Simulation summary

| compound | symmetry | case | functional | remark | result |
|---|---|---|---|---|---|
| monoclinic HfO2 | No. 14 | (v_O–Sn_Hf) defect complex, charge +1, spin 1/2, on the O site with 3 Hf at a mean 2.08 Å, about C1 symmetry, nucleus: O with 4 Hf at 2.10 to 2.34 Å, 4.15 Å from the atom with the most spin | DD-PBE0 on HSE06 geometries | this charge is never the stable one | ¹⁷O A_iso -7.91 MHz; b(¹⁷O) in A∥ = a + 2b -2.23 MHz; ¹⁷O nuclear quadrupole coupling e²Qq/h -1.13 MHz; Voronoi atomic spin population ρ 0.029 electrons |
| quartz (SiO2) | No. 154 | (v_O–v_O) defect complex, charge +1, spin 1/2, about C1 symmetry, nucleus: O with 2 Si at 1.61 to 1.64 Å, 1.64 Å from the atom with the most spin, the higher in isotropic coupling's size of 2 such | DFT-HSE06 | this charge is never the stable one | ¹⁷O A_iso -54.4 MHz; b(¹⁷O) in A∥ = a + 2b -7.39 MHz; ¹⁷O nuclear quadrupole coupling e²Qq/h -5.31 MHz; asymmetry parameter of the electric-field-gradient (EFG) tensor 0.21; Voronoi atomic spin population ρ 0.053 electrons; l = 0 projected spin population in the atom's PAW sphere 0.006 electrons |
| monoclinic ZrO2 | No. 14 | (H_i–H_i) defect complex, charge +1, spin 1/2, about C1 symmetry, nucleus: O with 4 Zr at 2.14 to 2.29 Å, 2.14 Å from the atom with the most spin | r2SCAN on HSE06 geometries | this charge is never the stable one; in a test radical the isotropic part was over 25% off the all-electron value | ¹⁷O A_iso -2.86 MHz; b(¹⁷O) in A∥ = a + 2b -5.80 MHz |
| alpha-Al2O3 | No. 167 | (O_i–H_i) defect complex, charge 0, spin 1/2, about C1 symmetry, nucleus: O with 1 H at 1.00 Å and 2 Al at 1.82 to 1.95 Å, part of the defect, 1.86 Å from the atom with the most spin | DFT-HSE06 | this charge is never the stable one | ¹⁷O A_iso -91.5 MHz; b(¹⁷O) in A∥ = a + 2b -65.8 MHz; ¹⁷O nuclear quadrupole coupling e²Qq/h -3.17 MHz; asymmetry parameter of the electric-field-gradient (EFG) tensor 0.73; Voronoi atomic spin population ρ 0.339 electrons; l = 0 projected spin population in the atom's PAW sphere 0.013 electrons |
| InGaZnO4 | No. 10 | Co_Ga defect, Ga and Zn ordered in rows, charge +1, spin 3/2, about Cs symmetry, nucleus: O with 1 Co at 1.84 Å and 3 In at 2.31 to 2.32 Å, 1.84 Å from the atom with the most spin | DFT-HSE06 | the ground state is unsure | ¹⁷O A_iso -6.03 MHz; b(¹⁷O) in A∥ = a + 2b 7.30 MHz; ¹⁷O nuclear quadrupole coupling e²Qq/h -7.10 MHz; asymmetry parameter of the electric-field-gradient (EFG) tensor 0.15; Voronoi atomic spin population ρ -0.056 electrons; l = 0 projected spin population in the atom's PAW sphere 0.001 electrons |
| wurtzite ZnO | - | Ru_Zn defect, charge +3, spin 1/2, about Cs symmetry, nucleus: O with 1 Ru at 2.01 Å and 3 Zn at 2.06 to 2.08 Å, 2.01 Å from the atom with the most spin | r2SCAN on HSE06 geometries | in a test radical the isotropic part was over 25% off the all-electron value | ¹⁷O A_iso -8.55 MHz; b(¹⁷O) in A∥ = a + 2b -9.84 MHz |